Simulation summary

Formula  Symmetry  System  Theory  Remark  Result
metallic silver  Fm-3m, No. 225  Sb impurity  PBEsol on r²SCAN geometries  the same calculation in r2SCAN missed its lab check on differences between solutes  activation energy for vacancy-mediated diffusion at equilibrium, referenced to the most stable site 1.60 eV
α-cristobalite SiO2(101) slab bearing 4.9 single silanols (≡Si-OH) per square nanometer of surface  -  band of the B-O stretch of OH bonded to B (mixed with the B-O stretch of O bonded to B and Si; one mode per cell) at the reacting site after the step B-O-H* + Hf(NMe2)4 → B-O-Hf(NMe2)3* + HNMe2 (earlier: BCl3 binds at O-H and loses Cl as HCl, then H2O replaces the grafted group's Cl with OH, releasing HCl (twice)), A_cell = 1.6 nm²  rev-vdW-DF2  not checked against measurements; the product may have lower forms  out-of-plane IR intensity per cell 68 km/mol
monoclinic (P21/c) Hf0.5Zr0.5O2 with Ba on 6.25% of the cation sites and Nb on 12.5% of the cation sites  -  stress-free, one quasi-random Hf13Zr13Nb4Ba2O64 cell  r²SCAN+rVV10  the monoclinic phase is strongly distorted  unit-cell angle β 98.2 degrees; volume per cation 35.90 Å^3
orthorhombic diantimony triselenide  Pnma, No. 62  point defect Pb_Sb, 4c site, 6 selenium neighbours, average distance 2.95 Å, chemical potentials fixed at the pure-element values  rev-vdW-DF2 with HSE06 band edges  not checked against measurements  formation energy (EF = Eg/2) -0.38 eV; favoured charge state with the Fermi energy at the middle of the band gap -1 e
reaction CH3OH* → CH3* + OH* on Ru(10-15) precovered with 1.2 dmpd per nm²  -  1.69 nm² cell, dmpd: 2,4-dimethylpentadienyl  harmonic transition-state theory on rev-vdW-DF2  this method missed its lab check on clean surfaces' barriers  log10 of the forward rate coefficient in s⁻¹ at 200 °C -0.4; log10 of the forward rate coefficient in s⁻¹ at 300 °C 2.1; log10 of the forward rate coefficient in s⁻¹ at 400 °C 3.8; log10 of the reverse rate constant in s⁻¹ at 300 °C, per site at unit coverages -9.2; log10 of the unblocked reaction probability per gas-surface encounter at 300 °C (no blocking by the layer) -6.2
α-aluminum(III) oxide  -  vanadium dopant on an aluminum site, charge +1, spin 1/2, about C1 symmetry, nucleus: V with 6 O at 1.80 to 2.00 Å, part of the defect and with the most spin  r²SCAN on HSE06 geometries  -  integrated spin magnetization in the atom's Voronoi volume 0.958 electrons
4H-carborundum  -  O_i–Mg_Si center, 4H polytype, charge 0, on the C site with 4 Si at 1.88 to 1.90 Å and the Si site with 4 C at 1.88 to 1.89 Å, atom: Mg with 1 O at 1.97 Å and 4 C at 2.03 to 2.41 Å, part of the defect  r²SCAN ΔSCF  such values missed their lab check, which had only other elements; the frozen core may make Mg's shifts 10 to 20% too large  Mg 2p binding energy minus that of magnesium substituting for silicon in charge state -2 1.66 eV; initial-state Mg 2p binding-energy shift with respect to the Mg_Si defect with charge -2 1.63 eV; final-state relaxation contribution to the Mg 2p BE shift (reference: Mg on the Si sublattice at charge -2) 0.03 eV
a-HfO2 (6.7 OH/nm²)  -  band of the antisymmetric Hf-O stretch of OH bonded to two Hf (one mode per cell) at the reacting site after the step O-H* + HfCl4 → O-HfCl3* + HCl, A_cell = 1.2 nm²  DFT-PBEsol  not checked against measurements; one small patch, and a learned potential made the glass; the product may have lower forms; rough, from few k-points  per-cell infrared absorption intensity summed over x and y in the surface plane 190 km/mol